Simulation summary

| compound | space group | case | functional | remark | result |
|---|---|---|---|---|---|
| amorphous Si3N4 with 4.3 NH2 and 4.3 NH per nm² | - | reaction [C7H5O2]* + HfCl4 → Cl* + [C7H5O2]HfCl3 at a full inhibitor layer of benzoic acid (bound by PhCOOH + NH2* → C7H5O2* + NH3; 4.3 per nm²), 1.16 nm² cell, gas at 10 Pa | transition-state theory on r²SCAN+rVV10 | not checked against measurements; a higher saddle may lie on the way; its edge-sharing tetrahedra may be unusually reactive; one patch of a glass that a learned potential made; the slab has a lower form; with estimated vibrations | Arrhenius activation energy of the reaction from the adsorbed state (250 °C) 2.71 eV; log10 of the prefactor of the reaction from the adsorbed state in s⁻¹ (250 °C) 10.8; log10 of the rate constant of the reaction from the adsorbed state in s⁻¹ (250 °C) -15.3; log10 of the reverse rate constant in s⁻¹ (250 °C) -3.5; log10 of the reaction probability per collision (250 °C) -29.0 |
| InGaZnO4 with an amorphous structure | - | Zn atom (bonded to 4 O; 2.95 Å from the defect) at interstitial H (charge +1; as a hydroxyl; nearest metals Ga at 2.4 Å, Zn at 2.5 Å, Zn at 2.7 Å, Zn at 2.8 Å and Ga at 2.9 Å) | LAK on r²SCAN geometries | such values missed their lab check; a learned potential made the glass; includes a lasting rearrangement of the glass | quadrupole coupling C_Q of ⁶⁷Zn -14.8 MHz |
| iridium (Ir) | Fm-3m | glide on (111) with slip vector 1/2[1-10] | RPBE on r²SCAN geometries | not checked against measurements | unstable stacking fault energy (relaxed only along the normal) 1149 mJ/m² |
| gaseous S2F10 | - | name: disulfur decafluoride | ωB97X-D3(BJ) | - | least positive Hirshfeld charge on one F atom -0.10 e; most positive Hirshfeld charge on one F atom -0.09 e; Hirshfeld charge on each S atom 0.49 e |
| NbI3* → NbI2* + I* on the Si-terminated NbSi2(10-12) surface | - | - | RPBE//rev-vdW-DF2 | this method puts whole depositions too far uphill; the surface itself rearranges | reaction energy (each species adsorbed separately) 0.03 eV |
| amorphous SiO2 with 4.1 OH/nm² | - | reaction O-H* + Ru(EtCp)2 → O-Ru(EtCp)* + EtCpH (Ru(EtCp)2 = bis(ethylcyclopentadienyl)ruthenium) at a full inhibitor layer of 1,2,4-triazole (bound by triazole + OH* → C2H2N3* + H2O; 3.4 per nm²), lateral cell area 1.45 nm², under 10 Pa of gas | transition-state theory on ωB97M-V//r²SCAN+rVV10 | not checked against measurements; from a constrained structure, not a true saddle; one patch of a glass that a learned potential made; the final products' energy is unknown; the slab has a lower form; with estimated vibrations | log10 of the net rate per site in s⁻¹, ignoring competing reactions (150 °C) -68.9; log10 of the net rate per site in s⁻¹, ignoring competing reactions (250 °C) -56.4; log10 of the net rate per site in s⁻¹, ignoring competing reactions (350 °C) -47.9 |
| wurtzite gallium nitride | - | point defect W_{Ga} | G0W0 from r²SCAN + r²SCAN relaxation energies | spin-orbit coupling matters here, and is left out; less sure for a partly filled d or f shell; an unsure finite-size correction; the host's gap may be too narrow; not converged with the cell's size; not checked against measurements | transition level above valence band (+3/+2) 1.57 eV |
| Cl2 adsorbate on Si(111) with a complete Si–CH3 termination layer | - | molecular adsorbate, areal density 0.87 nm⁻² | r²SCAN+rVV10 | the gap nearly closes, so it's sensitive to the cell and method | net Bader charge on the adsorbate -0.05 e; vacuum level shift on adsorption 0.21 eV |
| m-hafnium oxide | - | Zr_{Hf}–V_{O} pair, charge +2, on the O site with 3 Hf at 2.04 to 2.14 Å, atom: Zr with 6 O at 2.03 to 2.21 Å, part of the defect | r²SCAN ΔSCF | such values missed their lab check, which had only other elements; less sure, as charge may have moved towards the hole | core-level Zr 3d binding-energy shift (relative to Zr on Hf's site at charge 0) 0.60 eV; final-state (screening) part of the Zr 3d shift (relative to Zr on Hf's site at charge 0) 0.00 eV |
| germanium-doped GaAs (F-43m) with a dopant concentration of 8.1×10²⁰ atoms/cm³ (3.7% of the arsenic replaced) | - | non-SOC calculation, ordered array of neutral impurities, host at its undoped r2SCAN lattice constants | HSE06 on r²SCAN geometries | not checked against measurements | energy of the conduction valley at L relative to the band edge (undoped host) 0.405 eV; change on doping in the energy of the conduction valley at L relative to the band edge -0.016 eV |
| clean Mo(110) | - | reaction MoO2Cl2 → MoO2Cl* + Cl* at a full inhibitor layer of (diethylamino)trimethylsilane (bound by SiMe3(NEt2) → C4H10N* + SiC3H9*; 1.3 per nm²), lateral cell area 1.54 nm², under 10 Pa of gas | transition-state theory on r²SCAN+rVV10 | not checked against measurements; a lower path may exist; from a constrained structure, not a true saddle; the inhibitors move aside, over an unknown barrier; the top may be a constrained point on the way into the layer; with estimated vibrations | Arrhenius activation energy of the reaction from the adsorbed state (400 °C) 0.87 eV; log10 of the prefactor of the reaction from the adsorbed state in s⁻¹ (400 °C) 13.9; log10 of the rate constant of the reaction from the adsorbed state in s⁻¹ (400 °C) 7.4; log10 of the reverse rate constant in s⁻¹ (400 °C) -15.0; log10 of the reaction probability per collision (400 °C) -1.0 |
| gas-phase dissociative ionization e⁻ + CH2SiMe3 → CH3Si(CH2)CH3 + CH3⁺ + 2 e⁻ | - | parent molecule: trimethylsilylmethyl radical | ωB97M-V//ωB97X-D3(BJ) | not checked against measurements | thermochemical threshold energy at 0 K 12.04 eV |
| amorphous In-Ga-Zn-O (In:Ga:Zn = 1:3:2) | - | O atom (bonded to 2 Ga and 1 Zn; 3.99 Å from the defect) at interstitial H (charge -1; as a hydroxyl; nearest metals Zn at 2.6 Å, In at 2.6 Å, In at 2.7 Å, Ga at 3.0 Å and Ga at 3.1 Å) | r²SCAN | such values missed their lab check; a learned potential made the glass; metals trap two of the electrons, and in HSE06 such forms are almost never as stable as charge +1 | quadrupole coupling C_Q of ¹⁷O 5.58 MHz; field-gradient asymmetry η 0.47 |
| 4H-silicon carbide | - | point defect Co_{Si}, 4H polytype, charge 0, spin 1/2, on the hexagonal site of Si, about Cs symmetry, nucleus: Si with 4 C at 1.88 to 1.90 Å, 3.06 Å from the atom with the most spin, mean of 4 alike | PBEsol on HSE06 geometries | may be spin-contaminated | net spin on the atom (in its Voronoi cell) 0.003 electrons |
| interstitial hydrogen near the interface between SiO2 and Si(110) | - | 0.2 Å deep in the Si from interface 1, bonds to 1 Si at charge +1 vs. 1 Si at charge -1 | r²SCAN | one site in one model; a metastable level in HSE06; its depth differs with its charge; the same calculation in HSE06 missed its lab check | transition level above valence band of Si (0/-1) 0.37 eV |
| an adlayer of tmeda on Co/Si-terminated CoSi2(110) | - | 1.21 nm² cell, tmeda: tetramethylethylenediamine | r²SCAN+rVV10//rev-vdW-DF2 | not checked against measurements | mean adsorption energy per adsorbate (negative if bound) (0.8 per nm²) -1.71 eV; mean adsorption energy per adsorbate (negative if bound) (1.6 per nm²) -1.53 eV; mean adsorption energy per adsorbate (negative if bound) (2.5 per nm²) -1.13 eV |
| an adlayer of PF3 on Si-terminated Mo3Si(110) | - | 1.35 nm² cell | r²SCAN+rVV10//rev-vdW-DF2 | not checked against measurements | mean adsorption energy per adsorbate (negative if bound) (0.7 per nm²) -1.68 eV; mean adsorption energy per adsorbate (negative if bound) (1.5 per nm²) -1.68 eV; mean adsorption energy per adsorbate (negative if bound) (2.2 per nm²) -1.68 eV; mean adsorption energy per adsorbate (negative if bound) (3.0 per nm²) -1.66 eV; mean adsorption energy per adsorbate (negative if bound) (3.7 per nm²) -1.62 eV; mean adsorption energy per adsorbate (negative if bound) (4.4 per nm²) -1.57 eV |
| indium phosphide (InP) | F-43m | glide on (111) with slip vector 1/2[1-10], on the shuffle plane, slip plane stretched equibiaxially by 2% | LDA on r²SCAN geometries | not checked against measurements | unstable stacking fault energy (relaxed only along the normal) 984 mJ/m² |
| sapphire (alumina) | - | point defect Co_{i}, μ_tot(q = +2) = 3 μB, μ_tot(q = +1) = 2 μB | HISS | - | mass-weighted displacement ΔQ between the charge states (+2/+1) 1.11 amu^½ Å; largest displacement of an atom between the charge states (+2/+1) 0.08 Å |
| gas-phase dissociation MoCp(CO)(NO) → MoCp(NO) + CO | - | - | B2GP-PLYP-D3(BJ)//ωB97X-D3(BJ) | not checked against measurements; the double hybrid and the other functionals disagree; a ground state's spin is unsure | bond dissociation energy at 0 K 3.17 eV |
| amorphous WO3 with 4.1 OH per nm² (a model of tungsten's native oxide) | - | reaction MoO2(acac)2 → MoO2(acac)* + acac* (MoO2(acac)2 = bis(acetylacetonato)dioxomolybdenum), 1.46 nm² cell | ωB97M-V//r²SCAN+rVV10 | not checked against measurements; one patch of a glass that a learned potential made | reaction energy (from the separated reactants to the adsorbed products) -1.87 eV |
| bare TiSi2(001) in the C54 phase | - | reaction [C4H9S]* + HfCl4 → Cl* + [C4H9S]HfCl3 at a full inhibitor layer of butanethiol (bound by BuSH → C4H9S* + H*; 5.1 per nm²), lateral cell area 1.57 nm², under 10 Pa of gas | transition-state theory on optB88-vdW//r²SCAN+rVV10 | not checked against measurements; a higher saddle may lie on the way; from a constrained structure, not a true saddle; other bonds change too; the slab has a lower form; with estimated vibrations | Arrhenius activation energy of the reaction from the adsorbed state (250 °C) 2.67 eV; log10 of the rate constant of the reaction from the adsorbed state in s⁻¹ (250 °C) -13.8; log10 of the reverse rate constant in s⁻¹ (250 °C) -3.7; log10 of the reaction probability per collision (250 °C) -26.0 |
| reaction C2H4* → 2 CH2* on Al-terminated θ-CuAl2(001) | - | - | r²SCAN+rVV10//rev-vdW-DF2 | not checked against measurements | reaction energy (each species adsorbed separately) -0.85 eV |
| Ga_i in amorphous AlN | - | mean over the most stable site of each cell | r²SCAN | not checked against measurements; a learned potential made the glass | transition level above valence band (+3/+1) 0.82 eV |